| compound | system | theory | remark | isotropic ⁶⁹Ga hyperfine coupling [MHz] | principal ⁶⁹Ga hyperfine value (smallest in size) [MHz] | principal ⁶⁹Ga hyperfine value (middle in size) [MHz] | principal ⁶⁹Ga hyperfine value (largest in size) [MHz] |
|---|---|---|---|---|---|---|---|
| amorphous In-Ga oxide (In:Ga = 1:2) | Ga atom (neighbours O at 1.89, 1.91, 1.92, 1.95 and 1.96 Å; nearest metal Ga at 2.93 Å; 4.8 Å from the defect) at an O vacancy (charge +1; the missing O was bonded to 1 In and 3 Ga; nearest metals Ga at 1.8 Å, Ga at 1.8 Å, Ga at 2.3 Å, In at 2.8 Å and Ga at 3.1 Å) | HSE06 on r²SCAN geometries | not checked against measurements; a learned potential made the glass; this method's Ga and In couplings were 30 to 70% too small in two measured radicals; the isotropic part lacks core polarization; this form is never the stable one in HSE06 | 41.8 | 39.8 | 40.0 | 45.6 |
| gallium zinc oxide (amorphous, 2 Ga per 1 Zn) | Ga atom (neighbours O at 1.85, 1.89, 1.92 and 2.24 Å; H at 1.65 Å; nearest metal Ga at 2.88 Å; 1.65 Å from the defect) at an O vacancy holding one H (charge 0; as H on metal; the missing O was bonded to 3 Ga; nearest metals Ga at 1.7 Å, Ga at 1.7 Å, Ga at 2.0 Å, Ga at 3.3 Å and Zn at 3.4 Å) | r2SCAN | not checked against measurements; a learned potential made the glass; this method's Ga and In couplings were 30 to 70% too small in two measured radicals; the isotropic part lacks core polarization; this form is never the stable one in HSE06 | 449 | 429 | 432 | 486 |